{"formula": "(0001) surface of fluorinated α-Al₂O₃, 10.2 F atoms/nm²", "case": "ligand transfer F* + AlCl2(CH3) → Cl* + AlFCl(CH3), which hands Cl to a top Al atom (originally bonded to 2 O and 2 F), lateral cell area of 1.37 nm²", "xc": "rev-vdW-DF2//r²SCAN+rVV10", "remark": "not checked against measurements; the starting site has a lower form", "ΔE_ads before reaction (negative if bound) [eV]": -1.44, "E_rxn, isolated reactants to isolated products [eV]": -0.05, "reaction energy to the adsorbed products, referenced to the separated reactants, excluding desorption [eV]": -1.12, "E_des(product) [eV]": 1.07}
{"formula": "amorphous SiO2 with 4.1 OH per nm²", "case": "reaction O-Si(OMe)3* + H2O → O-Si(OH)(OMe)2* + MeOH (co-reactant's ligand exchange; following O-H* + Si(OMe)4 → O-Si(OMe)3* + MeOH; the grafted Si is bonded to one O of the surface), 1.45 nm² cell", "xc": "HSE06-D3(BJ)//r²SCAN+rVV10", "remark": "not checked against measurements; one patch of a glass that a learned potential made", "adsorption energy of the reactant before it reacts (negative values mean binding) [eV]": -0.46, "energy of reaction between isolated reactants and isolated products [eV]": 0.22, "reaction energy ΔE, separated reactants → separated products, at the most favorable site found [eV]": 0.01, "reaction energy to the adsorbed product state, referenced to the separated reactants, before desorption [eV]": -0.10, "energy required to desorb the gaseous product [eV]": 0.31}
{"formula": "Ge(111):H (1 H per top Ge)", "case": "etch step (*Ge)3GeH + I(g) → (*Ge)3Ge• + HI(g) (I• taking H), periodic slab with a lateral area of 1.25 nm²", "xc": "HSE06-D3(BJ)//r²SCAN+rVV10", "remark": "not checked against measurements; its electronic state is in doubt; without the halogen atom's spin-orbit coupling", "ΔE_ads prior to reaction (< 0 when bound) [eV]": -0.71}
{"formula": "hydroxylated rutile SnO2(110), with 4.7 terminal OH and 4.7 bridging OH per nm²", "case": "etch step *Sn + *OH + HBr(g) → *Sn-Br + H2O(g) (HBr turning OH into H2O), 1.29 nm² cell", "xc": "HSE06-D3(BJ)//r²SCAN+rVV10", "remark": "not checked against measurements; sensitive to the slab's thickness", "ΔE_ads prior to reaction (< 0 when bound) [eV]": -0.35, "E(separated products) − E(separated reactants) [eV]": -0.68, "E(adsorbed products) − E(separated reactants) [eV]": -1.06, "E_des of the gaseous product [eV]": 0.38}
{"formula": "Si(111):H (1 H per top Si)", "case": "etch step (*Si)SiBr3 + HF(g) → *SiH + SiBr3F(g) (HF breaking the last Si-Si back bond), periodic slab with a lateral area of 1.15 nm²", "xc": "rev-vdW-DF2//r²SCAN+rVV10", "remark": "not checked against measurements", "ΔE_ads prior to reaction (< 0 when bound) [eV]": -0.21, "E(separated products) − E(separated reactants) [eV]": -0.69}
{"formula": "β-Si3N4(0001) with 6.0 NH2 and 6.0 NH per nm²", "case": "reaction N-H* + Zr(MeCp)2Me(OMe) → N-Zr(MeCp)2(OMe)* + CH4 (first ligand exchange), 1.50 nm² cell", "xc": "HSE06-D3(BJ)//r²SCAN+rVV10 with a ωB97M-V cluster correction", "remark": "not checked against measurements", "ΔE_ads of the pre-reaction complex (negative when bound) [eV]": -0.82, "E(separated products) − E(separated reactants) [eV]": -1.17, "ΔE_rxn from separated reactants to products still adsorbed on the surface [eV]": -1.36, "ΔE_des (gaseous product) [eV]": 0.19}
{"formula": "otherwise clean GaSb(110)", "case": "reaction AsH2C(CH3)3(g) + Cl* → AsHC(CH3)3* + HCl(g) (exchange with a surface group; the molecule's H atom bonds to the surface group's Cl atom, and the rest of the molecule stays on the surface) at a surface Ga atom, a neighbouring Sb bears H, 1.58 nm² cell", "xc": "r²SCAN+rVV10", "remark": "not checked against measurements", "adsorption energy of the reactant before it reacts (negative values mean binding) [eV]": -1.20, "energy of reaction between isolated reactants and isolated products [eV]": 0.46, "reaction energy to the adsorbed product state, referenced to the separated reactants, before desorption [eV]": -0.07, "energy required to desorb the gaseous product [eV]": 0.53}
{"formula": "3C-SiC(001) 2×1 covered by H", "case": "reaction SiH2Cl2(g) + H* → SiH2Cl* + HCl(g) (exchange with a surface group; the two bonds swap partners) at a surface Si atom, 1.52 nm² slab cell", "xc": "r²SCAN+rVV10", "remark": "not checked against measurements", "adsorption energy of the reactant before it reacts (negative values mean binding) [eV]": -0.31, "energy of reaction between isolated reactants and isolated products [eV]": 0.85, "reaction energy to the adsorbed product state, referenced to the separated reactants, before desorption [eV]": 0.78, "energy required to desorb the gaseous product [eV]": 0.07}
{"formula": "clean tantalum (110) surface", "case": "reaction SiCl4 → SiCl3* + Cl* (dissociative adsorption), 1.23 nm² slab cell", "xc": "r²SCAN+rVV10", "remark": "not checked against measurements", "adsorption energy of the reactant before it reacts (negative values mean binding) [eV]": -0.51}
{"formula": "Si₀.₅Ge₀.₅(100) 2×1 with a single Cl bonded to each dimer atom", "case": "etch step (*Ge)(*Si)SiCl2 + Cl2(g) → (*Ge)SiCl3 + *SiCl (Cl2 breaking the Si-Si back bond; once the site has reacted with 1 Cl2), lateral cell area of 1.22 nm²", "xc": "ωB97M-V//r²SCAN+rVV10", "remark": "not checked against measurements; includes the strain of a crowded layer; one random arrangement of the alloy", "ΔE_ads before reaction (negative if bound) [eV]": -0.19, "E(product) − E(separated reactants) [eV]": -3.06}
{"formula": "ZrF₄ (β polymorph), (100) surface", "case": "ligand transfer F* + B(CH3)3 → CH3* + BF(CH3)2, which hands CH3 to a top Zr atom (originally bonded to 6 F), lateral cell area of 1.54 nm²", "xc": "RPBE//r²SCAN+rVV10", "remark": "not checked against measurements", "ΔE_ads before reaction (negative if bound) [eV]": 0.31, "E_rxn, isolated reactants to isolated products [eV]": 0.93, "reaction energy to the adsorbed products, referenced to the separated reactants, excluding desorption [eV]": 1.17, "E_des(product) [eV]": -0.23}
{"formula": "Ga₂O₃(010) (β phase) with a hydroxylated surface of 5.8 terminal and 5.8 bridging OH per square nanometre", "case": "etch step *Ga + *OH + HI(g) → *Ga-I + H2O(g) (HI turning OH into H2O), periodic slab with a lateral area of 1.37 nm²", "xc": "r²SCAN+rVV10", "remark": "not checked against measurements", "ΔE_ads prior to reaction (< 0 when bound) [eV]": -0.42, "E(separated products) − E(separated reactants) [eV]": -0.01, "reaction energy ΔE at the most favourable site found (isolated reactants to isolated products) [eV]": -0.70, "E(adsorbed products) − E(separated reactants) [eV]": -1.42}
{"formula": "otherwise hydrogen-terminated diamond(111)", "case": "reaction NH3(g) → NH2* + H* (dissociative adsorption) at two neighbouring top atoms (bare C and bare C), 0.88 nm² slab cell", "xc": "RPBE//r²SCAN+rVV10", "remark": "not checked against measurements; a structure isn't fully relaxed; its electronic state is in doubt", "adsorption energy of the reactant before it reacts (negative values mean binding) [eV]": 0.01, "energy of the product relative to the separated reactants [eV]": -2.51}
{"formula": "bare MgO(100)", "case": "ligand transfer O* + COCl2 → O-COCl* + Cl*, which hands Cl to a top Mg atom (originally bonded to 5 O), 1.41 nm² cell", "xc": "HSE06-D3(BJ)//r²SCAN+rVV10", "remark": "not checked against measurements", "ΔE_ads before reaction (negative if bound) [eV]": -0.60, "E(product) − E(separated reactants) [eV]": -1.69}
{"formula": "α-AlF3(01-12) at its fivefold site", "case": "ligand transfer F* + SiHCl(CH3)2 → H* + SiFCl(CH3)2, which hands H to a top Al atom (originally bonded to 5 F), 1.92 nm² cell", "xc": "ωB97M-V//r²SCAN+rVV10", "remark": "not checked against measurements", "ΔE_ads before reaction (negative if bound) [eV]": -1.03, "E_rxn, isolated reactants to isolated products [eV]": 0.90, "reaction energy to the adsorbed products, referenced to the separated reactants, excluding desorption [eV]": 0.83}
{"formula": "clean rhenium (0001) surface", "case": "reaction W(CO)6 → W(CO)5* + CO* (dissociative adsorption), 1.05 nm² slab cell", "xc": "RPBE//r²SCAN+rVV10", "remark": "not checked against measurements", "adsorption energy of the reactant before it reacts (negative values mean binding) [eV]": -0.62, "energy of the product relative to the separated reactants [eV]": -0.66, "reaction energy ΔE, separated reactants → product, at the most favorable site found [eV]": -1.38}